Simulation summary

β-ruthenium tetraphosphide by r²SCAN+D3(BJ)-ATM -> formation energy -0.6 eV per atom
Li2Cd2BrCl5 in P1 by DFT (PBEsol) -> mean electron effective mass 0.39 electron masses